DFT results

Compound & Symmetry & System & Functional & Remark & Result & experimental value \\
\hline
(001)-oriented triclinic Pb$_2$(BF$_4$)F$_3$ surface & P-1 & - & r²SCAN+rVV10 & - & E$_{surf}$ 0.21 J/m2 & - \\
trigonal Zr$_4$GaPb$_2$N$_2$ & P3m1 & - & r²SCAN & - & density 8.72 g/cm³; E$_{compound}$ − E$_{competing}$ phases 119 meV/atom; cohesive energy (E$_{coh}$) 5.54 eV per atom; N(E$_F$) 0.46 per eV per atom & - \\
CeTe2I2 & C2/m & (111) surface & r²SCAN+rVV10 & - & E$_{surf}$ 0.22 J/m2 & - \\
rhombohedral KHf$_3$N$_4$ & R-3m & - & r²SCAN+rVV10 & - & surface energy for the energetically favored orientation and termination 0.76 J/m2; work function of the most stable termination of the lowest-energy surface 2.64 eV & - \\
rhombohedral RhAuSn$_3$ & R3m & - & r²SCAN & - & net magnetic moment μ 0.00 Bohr magnetons per atom & - \\
NiPtP4 & Pna21 & - & r²SCAN & - & bulk modulus B$_0$ 169 GPa & - \\
tetragonal Ti$_5$Si$_4$ & P4$_1$2$_1$2 & - & r²SCAN & - & density 4.30 g/cm³; E$_{compound}$ − E$_{competing}$ phases -21 meV/atom; cohesive energy (E$_{coh}$) 5.50 eV per atom; N(E$_F$) 0.60 per eV per atom & density = 4.25 g/cm³ (tetragonal) \\
Ca8Al3 & P1 & - & r²SCAN & the magnetic order is undecided & net magnetic moment μ 0.01 Bohr magnetons per atom & - \\
TaWCN & Cm & - & r²SCAN & - & atomic volume 10.6 Å3/atom & - \\
(0001)-oriented trigonal Sc$_4$Zr$_9$S$_{24}$ surface & P-31m & - & r²SCAN+rVV10 & - & E$_{surf}$ 0.31 J/m2 & - \\
(10-12)-oriented hexagonal ZnMoN$_2$ surface & P6$_3$mc & - & r²SCAN & may be polar & E$_{surf}$ 2.11 J/m2 & - \\
MgGa2TeSe3 & P1 & - & HSE06 & - & calculated direct band gap 2.63 eV; calculated energy gap including spin-orbit interaction 2.49 eV & - \\
Zn & P63/mmc & - & r²SCAN & - & density 7.40 g/cm³; E$_{compound}$ − E$_{competing}$ phases 9 meV/atom; cohesive energy (E$_{coh}$) 1.46 eV per atom; N(E$_F$) 0.19 per eV per atom & Zn (hcp, P63/mmc): density = 7.14 g/cm³ (293 K), cohesive energy = 1.34 eV per atom \\
orthorhombic zinc silicon nitride (ZnSiN$_2$) & Pmc2$_1$ & - & HSE06 & - & conduction-band DOS effective mass from HSE06 0.34 m_0; n-type Fermi surface complexity factor N$_v$*K* from HSE06 1; m$_e$* (HSE06, lightest direction) 0.34 m_0; m$_e$* (HSE06, heaviest direction) 0.35 m_0; minimum same-k energy spacing from the lowest conduction band to the next near the conduction band minimum in HSE06 1.98 eV; assured electron complexity factor (HSE06) 1 & - \\
hexagonal Ba$_5$Bi$_3$ & P6$_3$/mcm & - & r²SCAN+rVV10 & - & density 6.18 g/cm³; E$_{compound}$ − E$_{competing}$ phases -42 meV/atom; cohesive energy (E$_{coh}$) 3.50 eV per atom & density = 6.31 g/cm³ (Mn5Si3 type, X-ray diffraction) \\
Zr2VAl3 & R-3m & - & PBEsol & - & calculated band-gap energy 0.00 eV & - \\
GaAlTe2 & Cmc21 & neutral Al vacancy, Al-rich & r²SCAN+rVV10 & - & E$_{form}$ 1.64 eV & - \\
triclinic PbCd$_{15}$Ga$_{16}$O$_{16}$N$_{16}$ & P1 & - & HSE06 & - & density 6.69 g/cm³ & - \\
rhombohedral Mg$_3$Ni$_4$O$_8$ & R-3m & - & r²SCAN+U & - & density 5.03 g/cm³; E$_{compound}$ − E$_{competing}$ phases 10 meV/atom & - \\
orthorhombic FeNi$_2$Te & Amm2 & - & r²SCAN & - & density 8.21 g/cm³; E$_{compound}$ − E$_{competing}$ phases 79 meV/atom; cohesive energy (E$_{coh}$) 4.14 eV per atom; N(E$_F$) 0.63 per eV per atom & - \\
Cs2Nb5O8 & P4/mmm & - & r²SCAN & - & heat of formation -2.31 eV per atom & - \\
orthorhombic CsV$_7$Cr$_2$Sn$_7$Sb$_4$ & Cmmm & - & r²SCAN+rVV10 & - & density 6.52 g/cm³; E$_{compound}$ − E$_{competing}$ phases 58 meV/atom; cohesive energy (E$_{coh}$) 3.89 eV per atom; N(E$_F$) 0.41 per eV per atom & - \\
Cs4In3AlTe8 & Cc & - & r²SCAN+rVV10 & - & density 4.76 g/cm³; E$_{compound}$ − E$_{competing}$ phases 0 meV/atom; cohesive energy (E$_{coh}$) 3.12 eV per atom & - \\
orthorhombic MgZn$_3$O$_4$ & Pmn2$_1$ & - & an optimally tuned hybrid (PBE-based) & - & tuned amount of Fock exchange in the short range 28.8 %; second central moment of the Wannier function used in the tuning procedure 0.94 Å² & - \\